{"formula": "intermetallic SrMgCu2Ag2", "sg": "P-3m1, #164", "case": "constrained to the SrMgCu2Zn2 lattice", "xc": "r²SCAN", "density of states within about 0.2 eV of the Fermi energy [states/eV per atom]": 0.355}